Q: What does transition-state theory on r²SCAN+rVV10 give for the reaction O-H* + HfCp(NMe2)3 → O-Hf(C5H5)(NMe2)2* + HNMe2 (HfCp(NMe2)3 = (cyclopentadienyl)tris(dimethylamido)hafnium) at a full inhibitor layer of butyl(dimethylamino)dimethylsilane (bound by SiMe2(nBu)(NMe2) + H* → SiC6H15* + C2H7N; 2.1 per nm²) on amorphous SiO2 with 4.1 OH per nm² (1.45 nm² cell, gas at 10 Pa) (remark: not checked against measurements; a spectator ligand has slipped on or left its metal; an unconfirmed saddle; one patch of a glass that a learned potential made; the separated products may be too high; the slab has a lower form; with estimated vibrations)?
A: The log10 of the net rate per site in s⁻¹, ignoring competing reactions (150 °C) is -7.4, the log10 of the net rate per site in s⁻¹, ignoring competing reactions (250 °C) is -6.8 and the log10 of the net rate per site in s⁻¹, ignoring competing reactions (350 °C) is -6.4.

Task: estimate the transition-state theory on HSE06-D3(BJ)//r²SCAN+rVV10 result for the reaction [C6H5S]* + Hf(NMe2)4 → NMe2* + [C6H5S]Hf(NMe2)3 (Hf(NMe2)4 = tetrakis(dimethylamido)hafnium) at a full inhibitor layer of benzenethiol (bound by PhSH + OH* → C6H5S* + H2O; 4.2 per nm²) on a-HfO₂ with a surface OH coverage of 6.7 per nm² (supercell area 1.19 nm², p_gas = 10 Pa) (remark: not checked against measurements; from a constrained structure, not a true saddle; one patch of a glass that a learned potential made; with estimated vibrations).
Answer: log10 of the net rate per site in s⁻¹, ignoring competing reactions (150 °C) -29.3, log10 of the net rate per site in s⁻¹, ignoring competing reactions (250 °C) -25.2 and log10 of the net rate per site in s⁻¹, ignoring competing reactions (350 °C) -22.4

Q: What does transition-state theory on rev-vdW-DF2//r²SCAN+rVV10 give for the reaction [C5H4N]* + HfCp(NMe2)3 → NMe2* + [C5H4N]Hf(C5H5)(NMe2)2* (HfCp(NMe2)3 = (cyclopentadienyl)tris(dimethylamido)hafnium) at a full inhibitor layer of pyridine (bound by pyridine → C5H4N* + ½ H2; 4.7 per nm²) on clean W(110) surface (supercell area 1.48 nm², p_gas = 10 Pa) (remark: not checked against measurements; from a constrained structure, not a true saddle; the final products' energy is unknown; with estimated vibrations)?
A: The log10 of the net rate per site in s⁻¹, ignoring competing reactions (150 °C) is -73.8, the log10 of the net rate per site in s⁻¹, ignoring competing reactions (250 °C) is -61.1 and the log10 of the net rate per site in s⁻¹, ignoring competing reactions (350 °C) is -52.4.

Q: What does transition-state theory on optB88-vdW//r²SCAN+rVV10 give for the reaction [C4H7O2]* + Ru(EtCp)2 → EtCp* + [C4H7O2]Ru(EtCp)* (Ru(EtCp)2 = bis(ethylcyclopentadienyl)ruthenium) at a full inhibitor layer of butanoic acid (bound by nPrCOOH → C4H7O2* + ½ H2; 6.3 per nm²), less one molecule per cell, on clean Ru(0001) surface (supercell area 1.57 nm², p_gas = 10 Pa) (remark: not checked against measurements; from a constrained structure, not a true saddle; the final products' energy is unknown; with estimated vibrations)?
A: The log10 of the net rate per site in s⁻¹, ignoring competing reactions (150 °C) is -84.0, the log10 of the net rate per site in s⁻¹, ignoring competing reactions (250 °C) is -68.3 and the log10 of the net rate per site in s⁻¹, ignoring competing reactions (350 °C) is -57.5.

Task: estimate the transition-state theory on optB88-vdW//r²SCAN+rVV10 result for the reaction N-H* + MoO2Cl2 → N-MoO2Cl* + HCl at a full inhibitor layer of benzenethiol (bound by PhSH + NH2* → C6H5S* + NH3; 3.4 per nm²) on amorphous Si3N4 with 4.3 NH2 and 4.3 NH per nm² (1.16 nm² cell, gas at 10 Pa) (remark: not checked against measurements; its edge-sharing tetrahedra may be unusually reactive; one patch of a glass that a learned potential made; the slab has a lower form; with estimated vibrations).
Answer: log10 of the net rate per site in s⁻¹, ignoring competing reactions (250 °C) -7.5, log10 of the net rate per site in s⁻¹, ignoring competing reactions (400 °C) -6.0 and log10 of the net rate per site in s⁻¹, ignoring competing reactions (550 °C) -4.9

Task: estimate the transition-state theory on r²SCAN+rVV10 result for the reaction MoO2Cl2 → MoO2Cl2* (between the inhibitors) at a full inhibitor layer of acetylacetone (enol) (bound by Hacac → C5H7O2* + ½ H2; 3.4 per nm²), less one molecule per cell, on clean TiN (100) facet (supercell area 1.78 nm², p_gas = 10 Pa) (remark: not checked against measurements; from a constrained structure, not a true saddle; the adsorbed precursor is ionized, so this holds only at about one per cell; the top may be a constrained point on the way into the layer; with estimated vibrations).
Answer: log10 of the net rate per site in s⁻¹, ignoring competing reactions (250 °C) 4.2, log10 of the net rate per site in s⁻¹, ignoring competing reactions (400 °C) 4.2 and log10 of the net rate per site in s⁻¹, ignoring competing reactions (550 °C) 4.1

Task: estimate the transition-state theory on HSE06-D3(BJ)//r²SCAN+rVV10 result for the reaction PH3 → PH2* + H* on a-Al₂O₃ with a surface OH coverage of 7.2 per nm² (supercell area 1.11 nm², p_gas = 10 Pa) (remark: r2SCAN+rVV10 missed its lab check on sticking probabilities; includes a surface proton's move; one patch of a glass that a learned potential made; the product can fall back, so it assumes a further step that takes 1 s; the slab has a lower form; with estimated vibrations).
Answer: log10 of the net rate per site in s⁻¹, ignoring competing reactions (150 °C) -27.8, log10 of the net rate per site in s⁻¹, ignoring competing reactions (250 °C) -24.6, log10 of the net rate per site in s⁻¹, ignoring competing reactions (350 °C) -22.3 and log10 of the net rate per site in s⁻¹, ignoring competing reactions (450 °C) -20.7

Q: What does transition-state theory on r²SCAN+rVV10 give for the reaction HfCp(NMe2)3 → C11H22HfN3* + H* (by C-H scission; HfCp(NMe2)3 = (cyclopentadienyl)tris(dimethylamido)hafnium) at a full inhibitor layer of methanesulfonic acid (bound by MeSO3H → CH3SO3* + ½ H2; 5.4 per nm²), less one molecule per cell, on bare Cu(111) (1.48 nm² cell, gas at 10 Pa) (remark: not checked against measurements; an unconfirmed saddle; assumes that the H is carried off; the inhibitors move aside, over an unknown barrier; the reference layer relaxed to a lower form; with estimated vibrations)?
A: The log10 of the net rate per site in s⁻¹, ignoring competing reactions (150 °C) is 0.8, the log10 of the net rate per site in s⁻¹, ignoring competing reactions (250 °C) is 0.2 and the log10 of the net rate per site in s⁻¹, ignoring competing reactions (350 °C) is -0.2.